Computed values

When tetragonal RuNiAu$_{2}$ (#99) is calculated with PBEsol, the heat of formation is 0.18 eV per atom.